* carbon disulfide in P4_2/mnm: rev-vdW-DF2 bulk modulus K 6 GPa
* Ti4MnMoNi2 in P4/mmm: r2SCAN meta-GGA bulk modulus K 176 GPa
* C6Br6 in P2_1/c, in the unit cell of C6Cl6: PET-MAD-S 1.6+D3(BJ) (machine-learned potential) bulk modulus K 35 GPa
* PtIn4 in Im-3m: r2SCAN meta-GGA bulk modulus K 72 GPa
* RePd6Au2 in C2/m: MACE-MPA-0 (machine-learned potential) bulk modulus K 176 GPa
* P2Te3 in P-3m1, on the lattice of As2Te3: vdW-DF2 bulk modulus K 13 GPa
* LuGaB2O6 in R-3: r2SCAN meta-GGA bulk modulus K 184 GPa
* Ru5Al6 in Immm: DFT (PBEsol) bulk modulus K 184 GPa
* CdY2GaO in P4/mmm: DFT (PBEsol) bulk modulus K 84 GPa
* MnCo4Pd in P3m1: PET-OMat-S (machine-learned potential) bulk modulus K 196 GPa
* MoMg6 in Fm-3m: DFT-LDA bulk modulus K 57 GPa
* CoIrPt4 in Cmmm: MACE-MPA-0 (machine-learned potential) bulk modulus K 265 GPa
* Sc8ZrN6 in R-3: MACE-MPA-0 (machine-learned potential) bulk modulus K 123 GPa
* K2CaMnV2O8 in P-3m1: PET-OMat-S (machine-learned potential) bulk modulus K 64 GPa
* magnesium molybdate in C2/c: r2SCAN+rVV10 bulk modulus K 63 GPa
* MnRu2Co in I4/mmm: SevenNet-l3i5 (machine-learned potential) (remark: not the ground state) bulk modulus K 227 GPa